Computed values

With r2SCAN+rVV10 with HSE06 band edges, we obtain for a tetragonal BPO₄(100)/cubic PbSe(100) heterostructure a valence offset (film less substrate) of -7.32 eV.

Calculations on hexagonal Ru(0001) on a hexagonal AcCl₃(11-20) substrate with r2SCAN+rVV10 yield a shortest distance across of 2.45 Å and an interface dipole of 0.76 eV.

Calculations on FeB4 on AlGaN2(0001) with DFT-r2SCAN yield an interface energy of 1.65 J/m².

Calculations on NiSi/a-Al₂O₃ with DFT-r2SCAN (remark: a learned potential made the glass; this method failed a lab check: effective work function on HfO₂) yield an effective work function of 4.419 eV.

With r2SCAN+rVV10 with HSE06 band edges, we obtain for Ag(001)/B-type pentoxide-type Ta₂O₅(111) an electron barrier of 0.94 eV.

With r2SCAN+rVV10, we obtain for Pb(111)/orthorhombic perovskite-type NaTaO₃(010) a spacing of 2.48 Å.

Calculations on Pnma TiSi(110) on Pca21 ZrO2(110) with r2SCAN+rVV10 with HSE06 band edges (remark: this method failed a lab check: a barrier's change between two metals on one substrate) yield an electron barrier of 1.66 eV and a hole barrier of 3.84 eV.

With r2SCAN with HSE06 band edges, we obtain for Mo2B on GaN(10-10) (remark: this method failed its lab check) an electron barrier of 0.81 eV and a hole barrier of 2.35 eV.

With r2SCAN+rVV10, we obtain for orthorhombic CoB(001) on a SiO₂(001) (P4₁2₁2) substrate a shortest distance across of 1.39 Å.

With r2SCAN with HSE06 band edges, we obtain for the Ru₂Si/Ge(111) interface an electron barrier of 0.78 eV and a hole barrier of -0.12 eV.

Calculations on cubic Co₂MnSi(110) on a tetragonal SrTiN₂(001) substrate with r2SCAN+rVV10 (remark: this method failed a lab check: work of separation) yield a work of separation of 1.06 J/m².

With r2SCAN+rVV10, we obtain for TiN(001)/paratellurite-type TeO₂(101) (remark: this method failed its lab check) a work of separation of 1.30 J/m², a work of adhesion (at most twice the metal's surface energy) of 1.30 J/m² and a contact angle of 106 degrees.

Calculations on the WSi₂/BAs(001) interface with DFT-r2SCAN yield an interface energy of 1.45 J/m².

With HSE06+SOC, we obtain for In0.8125Al0.1875As/AlSb on InAs(001) an electron barrier from the first layer into the second of 1.125 eV, a hole barrier from the first layer into the second of -0.294 eV, a theoretical first layer's gap of 0.589 eV and a theoretical second layer's gap of 1.419 eV.

With r2SCAN+rVV10, we obtain for tetragonal Fe₂B(001) on an orthorhombic CdP₂(010) substrate (remark: this method failed a lab check: work of separation) a work of separation of 2.11 J/m².

Calculations on AlAs0.125Sb0.875/Al0.0625Ga0.9375Sb on GaSb(001) with HSE06+SOC yield an electron barrier from the first layer into the second of -0.388 eV, a hole barrier from the first layer into the second of -0.480 eV, a theoretical first layer's gap of 1.508 eV and a theoretical second layer's gap of 0.640 eV.

With r2SCAN+rVV10, we obtain for Fm-3m GeTe(100) on Pm-3m Ca3SnO(100) a work of separation of 0.80 J/m², a shortest distance across of 1.86 Å and an interface dipole of 1.82 eV.

With r2SCAN with HSE06 band edges, we obtain for crystalline Mo/a-Al₂O₃, with 2 O/nm² at the interface (remark: a learned potential made the glass; doubtful) a hole barrier of 4.149 eV.

With r2SCAN with HSE06 band edges, we obtain for crystalline TaZrN₂/a-ZrO₂, with 4.5 O/nm² at the interface (remark: a learned potential made the glass; doubtful) a hole barrier of 3.701 eV.

Calculations on a-SiO₂/largely crystalline HfO₂ with a layer of (V,Zr)Ox, V:Zr = 50:50 with DFT-r2SCAN (remark: a learned potential made the glass) yield a threshold shift of -0.211 V, an added thickness of 3.169 Å and an energy per cation from its crystalline oxide of 0.081 eV.

With r2SCAN+rVV10 with dielectric-dependent hybrid r2SCAN band edges, we obtain for F-43m GaSb(110) on P-4m2 InGaAs2(100) [zincblende (110)], fit 3 (remark: this method missed its lab check) a valence offset (film less substrate) of 0.59 eV and a conduction offset (film less substrate) of 0.58 eV.

With r2SCAN+rVV10, we obtain for Fd-3m Ge(100) on F-43m GaSb(100) a work of separation of 1.37 J/m², a shortest distance across of 2.42 Å and an interface dipole of 0.43 eV.

With r2SCAN+rVV10 with HSE06 band edges, we obtain for R3m KBrO3(11-20) on R-3c Al6Ge5(10-11) a valence offset (film less substrate) of -3.01 eV and a conduction offset (film less substrate) of 0.97 eV.

Calculations on an a-Ge₀.₉Sm₀.₁O₁.₉₅/GaN gate stack with dielectric-dependent PBE0 (remark: a learned potential made the glass; 4f levels left out) yield a theoretical insulator gap of 6.285 eV.

With HSE06+SOC, we obtain for the junction between In₀.₅Ga₀.₅As₀.₅₆₂₅Sb₀.₄₃₇₅ and InAs grown on GaSb(001) an electron barrier from the first layer into the second of -0.316 eV, a hole barrier from the first layer into the second of 0.338 eV, a theoretical first layer's gap of 0.241 eV and a theoretical second layer's gap of 0.263 eV.

With r2SCAN+rVV10, we obtain for tetragonal CoPt(001) on an orthorhombic MoO₃(100) substrate (remark: this method failed a lab check: work of separation) a work of separation of 1.74 J/m².

With r2SCAN+rVV10, we obtain for Ag(111)/TiSi₂(111) (C49 type) a work of separation of 1.93 J/m², a work of adhesion (at most twice the metal's surface energy) of 1.93 J/m², a contact angle of 56 degrees and a spacing of 1.94 Å.

Calculations on NaTa0.25Nb0.75O3/KNbO3 on KNbO3(001) with a dielectric-dependent hybrid+SOC (remark: this method failed a lab check: barrier for electrons) yield an electron barrier from the first layer into the second of -0.331 eV.

With dielectric-dependent PBE0, we obtain for an a-Mg₀.₇Lu₀.₃O₁.₁₅/GaN gate stack (remark: a learned potential made the glass) a theoretical insulator gap of 5.564 eV.

With r2SCAN+rVV10, we obtain for monoclinic Y₂MoO₆(010) on a cubic GaN(110) substrate a work of separation of 1.77 J/m², a shortest distance across of 1.86 Å and an interface dipole of -0.65 eV.

With r2SCAN+rVV10 with HSE06 band edges, we obtain for Cm InGa3N4(010) [wurtzite (11-20)] on Cmcm Ta3N5(110) a valence offset (film less substrate) of -0.27 eV and a conduction offset (film less substrate) of -0.31 eV.

Calculations on the Rh₂Sb/Si(111) interface with r2SCAN with HSE06 band edges (remark: this method failed its lab check) yield an electron barrier of 0.51 eV and a hole barrier of 0.61 eV.